DFT results

zinc-blende Si0.5Ge0.5 (No. 216), (110) facet, d_slab = 9.9 Å, hydrogen termination | optB88-vdW | electron affinity χ: 3.62 eV
AlN (F-43m), (110) surface, 15.5 Å film | PBE0@PBE | electron affinity χ: 2.17 eV [observed: AlN (wurtzite, P63mc): electron affinity 1.9 eV (298 K)]
ordered Sc0.5In0.5N (No. 123), (110) facet, 11.4-Å-thick slab | PBEsol | electron affinity χ: 3.78 eV
matlockite-type SrFBr, (100) facet, 8.3-Å-thick slab | rVV10 | electron affinity χ: 2.02 eV
As2S3 (arsenic(III) sulfide), neutral sulfur monovacancy (site 1 of 2) in a sheet, 30 atoms/cell | PBE | electron affinity χ: 4.10 eV
ordered In0.5Ga0.5S (No. 160), isolated sheet, layer count 2 | LDA (remark: doubtful) | electron affinity χ: 5.06 eV
ordered Sn0.5Ge0.5Bi2S4 (No. 12), isolated sheet, layer count 2 | rVV10 | electron affinity χ: 5.44 eV
ordered GeS0.5Te0.5 (No. 8), (010) facet, 6.0-Å-thick slab | TPSS | electron affinity χ: 4.14 eV
PbSnO2 (No. 129), isolated sheet, 1-layer | PBE+D3(BJ) (remark: doubtful) | electron affinity χ: 3.10 eV
Bi2Te3 (bismuth telluride) (No. 166), isolated sheet, layer count 3 | revPBE+D3(BJ) | electron affinity χ: 4.09 eV [observed: Bi2Te3 (R-3m): electron affinity 5.2 eV]
ordered HgSe0.5Te0.5 (No. 160), (11-20) facet, 4.5-Å-thick slab | PBEsol | electron affinity χ: 3.94 eV
ordered W0.5Mo0.5S0.5Se1.5 (No. 8), isolated sheet, layer count 2 | PBE (remark: doubtful) | electron affinity χ: 4.09 eV